Sc3Cu (No. 71) was studied in r²SCAN, where its ΔHf equals -0.11 eV per atom.
Within AM05, Sr2Sc2Ag2Te3Se3 (No. 38) is found to have a ΔHf of -1.21 eV per atom.
Within GGA-PBEsol, Mg2La4HgSn (No. 47) is found to have a ΔHf of -0.39 eV per atom.
Within HSE, V5Ga3 (No. 119) (remark: doubtful: it includes the strain energy of another functional's geometry) is found to have a ΔHf of -0.28 eV per atom.
In4Pb3GeTe4 (No. 6) was studied in r²SCAN+D3(BJ), where its ΔHf equals -0.19 eV per atom.
InBi4Te7 (No. 164) was studied in optB88-vdW, where its ΔHf equals -0.26 eV per atom.
Within AM05, Pd8Bi3P (Cm) (remark: doubtful: it includes the strain energy of another functional's geometry) is found to have a ΔHf of -0.27 eV per atom.
Within rev-vdW-DF2, Ti3Ga2O (No. 213) (remark: doubtful: it includes the strain energy of another functional's geometry) is found to have a ΔHf of -1.31 eV per atom.
Fe4PtPd (No. 216) was studied in r²SCAN, where its ΔHf equals -0.10 eV per atom.
In2SbBi (I-42d) was studied in r²SCAN, where its ΔHf equals -0.16 eV per atom.
Sr2SeBr2 (No. 166) was studied in r²SCAN+D3(BJ), where its ΔHf equals -2.51 eV per atom.
Within PET-OMAD-S (machine-learned potential), CaRu2Ga3 (Cmcm) is found to have a ΔHf of -0.39 eV per atom.
Within rVV10, a sheet of HfSeTe (No. 6) (thickness 1 layer) is found to have a ΔHf of -0.90 eV per atom.
Within PET-MAD-S 1.6 (machine-learned potential), LaY3Sc4Pt8 (I4/mmm) is found to have a ΔHf of -1.27 eV per atom.
Within PET-MAD-S 1.6 (machine-learned potential), Al4B4N7P (No. 6) is found to have a ΔHf of -0.90 eV per atom.
SnPt2S6 (No. 12) was studied in r²SCAN+rVV10 (remark: doubtful: it includes the strain energy of another functional's geometry), where its ΔHf equals -0.56 eV per atom.